Simulation summary

We ran HSE06 on the (0 1 0) surface of Bi2InO4F (C2/m) (5.1 Å film) and found that its calculated direct band gap is 2.501 eV.

When the (11-20) surface of Mo2GaB (P6_3/mmc) (7.7 Å film) is calculated with PBEsol, the E_surf is 3.02 J/m^2.

We ran r2SCAN+D3(BJ) on H replacing O (site 1 of 7) in Ba3V4O13 (C2/c) (1 in 26) and found that its total spin moment per cell is 1 Bohr magnetons and its largest atomic spin magnetic moment is 0.353 Bohr magnetons.

When a neutral Si monovacancy (site 5 of 6) in Si8CGe7 (Cm) (32-atom cell, from the pure elements) is calculated with PBEsol, the E_form is 2.01 eV.

When TiNiCuZn (F-43m) is calculated with r2SCAN, the electronic density of states near the Fermi level (within about 0.4 eV) is 0.675 states/eV per atom.

When Ge5Se6 (C2/m) is calculated with HSE06, the electronic density of states near the Fermi level (within about 0.4 eV) is 0.334 states/eV per atom.

When Co replacing Ni in Ta5Ni4P4 (P-1) (1 in 8) is calculated with HSE06, the substitution energy is 0.84 eV.

When a neutral Ir-on-Ni antisite in LaIr3Ni2 (P6/mmm) (36-atom cell) is calculated with HSE06, the electronic density of states near the Fermi level (within about 0.4 eV) is 0.588 states/eV per atom.

When the (11-20) surface of RbLi2BiCl6 (R-3) (9.9 Å film) is calculated with HSE06 (remark: doubtful: it includes the strain energy of another functional's geometry), the E_surf is 0.16 J/m^2.

We ran OFR2 on Cd substituting for Al in Ti3Mo3PtAl (R3) (1 in 4) (remark: doubtful: it includes the strain energy of another functional's geometry) and found that its substitution energy is 1.54 eV.

Measurements on Al0.40In0.60N (alloy, P63mc) find an optical gap of 2.3 eV (film, 298 K, apparent gap, high residual carrier concentration, optical transmittance). When a neutral In vacancy (site 1 of 2) in In3Al2N5 (R-3m) (40-atom cell) is calculated with DD-r2SCANH, the calculated maximum gap around the Fermi energy is 1.361 eV and the calculated HOMO-LUMO energy gap ΔEHL is 0.000 eV.

When Rb5AuO2Te (P4/mmm) is calculated with HSE06, the C44 is 6.95 GPa, the Hill-averaged Poisson ratio is 0.301, the longitudinal sound speed in the polycrystalline material is 2.841 km s⁻¹, the transverse acoustic velocity vT in polycrystalline form is 1.516 km s⁻¹ and the Debye temperature ΘD from the average sound velocity is 155.2 K.

When the (0 1 0) surface of Nb3WMo6 (P2_1/m) (6.7 Å film) is calculated with PET-OMAD-S (machine-learned potential), the E_surf is 2.93 J/m^2.

We ran r2SCAN+rVV10 on the (100) surface of β-WB (Cmcm) (7.9 Å film) and found that its E_surf is 4.22 J/m^2.

We ran r2SCAN+rVV10 on Al replacing Bi in Y2BiO2 (I4/mmm) (1 in 5) and found that its electronic density of states near the Fermi level (within about 0.4 eV) is 0.234 states/eV per atom.

We ran r2SCAN on FeCo4Al5 (P4/mmm) and found that its enthalpy of formation is -0.47 eV/atom.

When Sn replacing Cr in Cr2InTe4 (I4_1/amd) (1 in 8) is calculated with PBEsol, the substitution energy is -0.04 eV.

We ran r2SCAN+D3(BJ)-ATM on the (110) surface of Sn3Se4 (C2/m) (7.6 Å film) and found that its calculated bandgap is 0.68 eV.

When a neutral Se monovacancy (5-fold site) in La3Y3ScSe8 (R-3m) (30-atom cell, from the pure elements) is calculated with PBEsol, the E_form is 4.36 eV.

We ran HISS on the (1 0 0) surface of Pb3S2Se (Immm) (8.4 Å film) (remark: doubtful: it includes the strain energy of another functional's geometry) and found that its E_surf is 0.24 J/m^2.

When the (0 1 0) surface of BaScCuSe3 (P2_1/m) (6.0 Å film) is calculated with r2SCAN, the E_surf is 0.70 J/m^2.

When Ta2Ni4AlGe5 (I4/mmm) is calculated with HSE06 (remark: doubtful: the cell and its end members may not have kept one structure), the enthalpy of mixing ΔH_mix from the P4/mmm end members TaNi2Al3 and TaNi2Ge3 is -33.73 meV per atom.

We ran MACE-MPA-0 (machine-learned potential) on Sc2Pt5Zn (Pbam) (remark: without LO-TO splitting) and found that its top zone-centre optical mode is 245 cm⁻¹.

We ran r2SCAN+SOC on Sc3GeS2 (Immm) (remark: doubtful: it includes the strain energy of another functional's geometry) and found that its enthalpy of formation is -1.79 eV/atom.

We ran r2SCAN on PdAg5 (Cmmm) and found that its a-axis lattice constant is 4.095 Å, its unit-cell edge length b is 12.16 Å, its unit cell dimension c is 4.054 Å, its volumetric mass density is 10.63 g/cm³, its average distance from each atom to its closest neighbor is 2.852 Å and its minimum atomic pair distance r_min is 2.849 Å.

When a neutral Te monovacancy in PuNTe (P4/nmm) (24-atom cell) is calculated with HSE06+D3(BJ), the total spin moment per cell is 30.23 Bohr magnetons and the largest atomic spin magnetic moment is 4.016 Bohr magnetons.

When Ga substituting for Pt in L10 CoPt (P4/mmm) (1 in 16) is calculated with PET-OMat-S (machine-learned potential), the substitution energy is -0.34 eV.

We ran r2SCAN+rVV10 on Sb2CrS6 (P-1) and found that its electronic density of states near the Fermi level (within about 0.4 eV) is 0.307 states/eV per atom and its largest atomic spin magnetic moment is 2.903 Bohr magnetons.

We ran PBEsol on the (0 1 0) surface of Ta5Pd (Cmmm) (13.5 Å film) and found that its E_surf is 2.98 J/m^2.

We ran r2SCAN on Cd replacing Pd in A15 Ti3Pd (1 in 8) and found that its a-axis lattice constant is 5.060 Å, its average bond length at the dopant site (12 nearest neighbors) is 2.883 Å and its ΔV_atom/V_atom is 1.138 %.

We ran r2SCAN+rVV10+SOC on Ge replacing Ga in Ti3Pt2Ga (P4/mmm) (1 in 4) (remark: doubtful: it includes the strain energy of another functional's geometry) and found that its substitution energy is -0.03 eV.

When the (1 1 0) surface of In6Ga2Bi (C2/m) (8.5 Å film) is calculated with WC (remark: doubtful: it includes the strain energy of another functional's geometry), the E_surf is 0.42 J/m^2.